DFT results

MACE-MPA-0 (machine-learned potential) run on β-CrPO4 (space group Cmcm), (001)-plane biaxial strain: -1.5% (remark: not the ground state) finished: elastic strain energy = 4.546 meV/atom, average in-plane normal stress (+ tensile, − compressive) = -4.571 GPa
PBE+D3(BJ) run on W3MoSe4Te4 (space group Cm), (100)-plane biaxial strain: -0.8% finished: elastic strain energy = 1.916 meV/atom, average in-plane normal stress (+ tensile, − compressive) = -1.597 GPa
MEAM (force field) run on Al3Fe (space group Pm-3m), -3.6% (110) biaxial strain, out-of-plane dimension fixed finished: elastic strain energy = 29.29 meV/atom, average in-plane normal stress (+ tensile, − compressive) = -9.758 GPa
Stillinger-Weber (force field) run on CdHg2ZnTe4 (space group Pmm2), [001] axis strained uniaxially by -2.4% finished: elastic strain energy = 2.095 meV/atom, uniaxial tensile stress (negative in compression) = -0.851 GPa